{"formula": "amorphous InGaZnO₄", "case": "O atom (bonded to 2 In and 1 Zn; 3.22 Å from the defect) at an O vacancy holding one H (charge +1; as H on metal; the missing O was bonded to 2 In, 1 Ga and 1 Zn; nearest metals Ga at 1.7 Å, In at 2.4 Å, Zn at 2.6 Å, In at 2.8 Å and Zn at 3.2 Å)", "xc": "DFT (r2SCAN)", "remark": "such values missed their lab check; a learned potential made the glass", "quadrupole coupling C_Q of ¹⁷O [MHz]": 5.82, "field-gradient asymmetry η": 0.39}